Calculated properties

HSE06 predicts that substitutional copper on the platinum site in hexagonal Mg6PtGa2 intermetallic (P-62m) (Cu doping level: 25%) has a density of states within about 0.4 eV of the Fermi level of 0.296 states/eV per atom.
BLYP gives the (010) surface of Mg3SeTe2 (Cc) (20.0 Å film) (remark: doubtful: it includes the strain energy of another functional's geometry) a surface energy of 0.30 J/m2.
RPA@r2SCAN gives monoclinic SbAsP6 (Pm) (remark: doubtful: it includes the strain energy of another functional's geometry) an energy of mixing from AsP3 and SbP3 in the R3m structure of 4.451 meV/atom.
HSE06 gives orthorhombic CaNbIr2Zn intermetallic (F222) a calculated band gap of 0.00 eV.
HSE12s gives a thin film exposing the (001) face of Mg3PtPd intermetallic (thickness ≈ 9 Å, indexed as {110} in the underlying tetragonal cell, Zn substituted for the outermost Mg) a work function of 4.52 eV.
r2SCAN gives tetragonal titanium vanadium nitride (Ti5V3N2) (I4/mmm) an energy of formation of -0.75 eV/atom.
SOGGA gives orthorhombic AgCuIn4 intermetallic (Cccm) a density of states within about 0.4 eV of the Fermi level of 0.359 states/eV per atom.
HSE06+D3 predicts that a freestanding sheet of monoclinic InClBr2 (C2) (2 monolayers) has a calculated band gap of 4.30 eV.
PBEsol gives a (100) slab of tetragonal WCo3 intermetallic (I4/mmm) (d_slab = 7.1 Å) a work function of 4.91 eV.
N12 gives Cd substituting for Zn in La3Pt4Zn4 (C2/m) (1 in 12) a density of states within about 0.4 eV of the Fermi level of 0.544 states/eV per atom.
HSE06 gives substitutional bismuth on the tellurium site (next to 6 Li and 3 Na) in hexagonal sodium lithium telluride (NaLiTe) (P-62m) (Bi doping level: 5.56%) a net spin moment of the cell of 1 μB and a largest spin moment on one atom of 0.313 μB.
HSE06 predicts that substitutional manganese on the vanadium site in monoclinic K2H2VOF5 (C2/c) (1 in every 4 substituted) (remark: doubtful) has a calculated widest gap near the Fermi level of 2.551 eV.
r2SCAN gives tetragonal HfZr4Zn5 intermetallic (P4/mmm) a lattice constant a of 3.311 Å, a lattice constant c of 16.61 Å, a density of 7.937 g/cm³, a mean distance to the nearest neighbour of 2.864 Å and a mean distance from Zr to its 8 nearest neighbours of 2.879 Å.
BLYP gives a (010) slab of monoclinic IrCo2Cu2Al5 intermetallic (C2/m) (d_slab = 6.0 Å) a density of states within about 0.2 eV of the Fermi level of 0.511 states/eV per atom.
r2SCAN+D3(BJ)-ATM predicts that a (001) slab of monoclinic titanium niobium nitride (Ti2Nb3N5) (C2/m) (d_slab = 4.8 Å) has a density of states within about 0.2 eV of the Fermi level of 0.485 states/eV per atom.
HSE06 gives a neutral Zn vacancy (next to 1 S, 1 Se and 2 Te) in Zn8SSeTe6 (Pmm2) (32-atom cell, from the pure elements) (remark: doubtful: it includes the strain energy of another functional's geometry) a defect formation energy of 3.33 eV.
rev-vdW-DF2 predicts that Pb substituting for Bi (site 2 of 3) in Sc3Bi2Se (C2/m) (1 in 12) has a density of states within about 0.4 eV of the Fermi level of 0.451 states/eV per atom.
r2SCAN predicts that substitutional aluminum on the zinc site in rhombohedral zinc bismuth manganese oxide (ZnBi2MnO6) (R3) (1 in every 4 substituted) has a net spin moment of the cell of 13 μB and a largest spin moment on one atom of 3.393 μB.
HSE06 predicts that Se substituting for P (next to 3 Hf and 3 Zr) in HfZr3Sb2P2 (P3m1) (1 in 8) has a substitution energy of 0.74 eV.
MACE-MPA-0 (machine-learned potential) gives P substituting for S (site 1 of 2) in In3Se2S2 (R3m) (1 in 8) a substitution energy of 0.38 eV.
r2SCAN+D3(BJ) gives monoclinic WMoSe2Te2 (C2/m) an energy of formation of -0.41 eV/atom.
HSE12s gives hexagonal Sn2GeSi (P6_3mc) a density of states within about 0.4 eV of the Fermi level of 0.154 states/eV per atom.
BEEF-vdW gives a (100) slab of tetragonal gold indium antimonide (Au3InSb2) (I4/mmm) (d_slab = 7.9 Å) (remark: doubtful: it includes the strain energy of another functional's geometry) a surface energy of 0.54 J/m2.
PET-OMAD-S (machine-learned potential) predicts that tetragonal Nb10MoWSn4 intermetallic (I-42m) has a volume of 17.8 Å³/atom.
r2SCAN predicts that monoclinic magnesium hafnium manganese nitride (Mg3HfMn2N6) (C2/m) (remark: not the ground state) has a bulk modulus of 209 GPa.
HSE06 gives substitutional gallium on the palladium site in C11b Ti2Pd (1 in every 9 substituted) a substitution energy of 0.52 eV.
r2SCAN predicts that the (100) surface of FePt2Ga (I4/mmm) (3.9 Å film) has a work function of 4.53 eV.
WC predicts that orthorhombic Pd2Ni intermetallic (Immm) has a net moment of 0.49 μB/atom.
vdW-DF-cx predicts that a thin film exposing the (001) face of lanthanum bismuth oxide (LaBiO4) (~10 Å thick, indexed on the ordered crystal's axes, outermost O replaced by Se) has an electron affinity of 5.59 eV.
PBEsol gives a neutral Al vacancy (next to 3 Cu and 3 Pt) in Pt2NiCuAl6 (P3m1) (30-atom cell) a density of states within about 0.4 eV of the Fermi level of 0.245 states/eV per atom.
PBEsol predicts that the tetragonal vanadium monoxide (001) surface (P4/nmm) (d_slab = 4.5 Å) has a work function of 3.67 eV.
PBEsol gives a neutral phosphorus-on-sulfur antisite defect (next to 2 Cu and 2 Pt) in orthorhombic PtCuPS2 (Cmc2_1) (30-atom simulation cell, with respect to the elemental phases) a defect formation energy of 0.89 eV.